| compound | space group | functional | result |
|---|---|---|---|
| tetragonal V₂PdGa | P4/mmm, #123 | DFT-r2SCAN | imaginary part of the interband dielectric function at 0.5 eV 59; imaginary part of the interband dielectric function at 0.75 eV 38; imaginary part of the interband dielectric function at 1 eV 23; imaginary part of the interband dielectric function at 1.25 eV 18; imaginary part of the interband dielectric function at 1.5 eV 19; imaginary part of the interband dielectric function at 2 eV 20 |
| Ca5Au2In | I4/mcm | DFT-r2SCAN | imaginary part of the interband dielectric function at 0.5 eV 78; imaginary part of the interband dielectric function at 0.75 eV 41; imaginary part of the interband dielectric function at 1 eV 30; imaginary part of the interband dielectric function at 1.25 eV 26; imaginary part of the interband dielectric function at 1.5 eV 19; imaginary part of the interband dielectric function at 2 eV 11 |
| rhombohedral Sc₄MgPdGa₂ | R3̄m, #166 | DFT-r2SCAN | imaginary part of the interband dielectric function at 3 eV 10; imaginary part of the interband dielectric function at 5 eV 10 |
| anti-CdI2-type Ta₂C | - | DFT-r2SCAN | imaginary part of the interband dielectric function at 0.5 eV 37; imaginary part of the interband dielectric function at 0.75 eV 42; imaginary part of the interband dielectric function at 1 eV 36; imaginary part of the interband dielectric function at 1.25 eV 29; imaginary part of the interband dielectric function at 1.5 eV 24; imaginary part of the interband dielectric function at 2 eV 20 |
| cubic CaCu₄Au | F4̄3m, #216 | DFT-r2SCAN | imaginary part of the interband dielectric function at 3 eV 10; imaginary part of the interband dielectric function at 5 eV 4.8 |
| orthorhombic BaPdIn | Pbcm, #57 | DFT-r2SCAN | imaginary part of the interband dielectric function at 0.5 eV 44; imaginary part of the interband dielectric function at 0.75 eV 35; imaginary part of the interband dielectric function at 1 eV 31; imaginary part of the interband dielectric function at 1.25 eV 28; imaginary part of the interband dielectric function at 1.5 eV 25; imaginary part of the interband dielectric function at 2 eV 15 |
| orthorhombic NiSi | Pmmn, #59 | DFT-r2SCAN | imaginary part of the interband dielectric function at 0.5 eV 16; imaginary part of the interband dielectric function at 0.75 eV 21; imaginary part of the interband dielectric function at 1 eV 21; imaginary part of the interband dielectric function at 1.25 eV 23; imaginary part of the interband dielectric function at 1.5 eV 23; imaginary part of the interband dielectric function at 2 eV 21 |
| orthorhombic Mg₈Pd₂Sn₃ | Cmmm, #65 | DFT-r2SCAN | imaginary part of the interband dielectric function at 0.5 eV 60; imaginary part of the interband dielectric function at 0.75 eV 65; imaginary part of the interband dielectric function at 1 eV 55; imaginary part of the interband dielectric function at 1.25 eV 42; imaginary part of the interband dielectric function at 1.5 eV 33; imaginary part of the interband dielectric function at 2 eV 23 |
| orthorhombic HfTi₂Se | Cmcm, #63 | DFT-r2SCAN | imaginary part of the interband dielectric function at 3 eV 18; imaginary part of the interband dielectric function at 5 eV 8.4 |
| Sr2MgIr3Sb4 | P-4m2 | DFT-r2SCAN | imaginary part of the interband dielectric function at 3 eV 7.2; imaginary part of the interband dielectric function at 5 eV 8.1 |
| tetragonal Ba₂Au₃GaSn₄ | P4̄m2, #115 | DFT-r2SCAN | imaginary part of the interband dielectric function at 0.5 eV 64; imaginary part of the interband dielectric function at 0.75 eV 40; imaginary part of the interband dielectric function at 1 eV 25; imaginary part of the interband dielectric function at 1.25 eV 20; imaginary part of the interband dielectric function at 1.5 eV 17; imaginary part of the interband dielectric function at 2 eV 16 |
| orthorhombic SrRh₃Si₂ | Imma, #74 | DFT-r2SCAN | imaginary part of the interband dielectric function at 3 eV 9.1; imaginary part of the interband dielectric function at 5 eV 6.9 |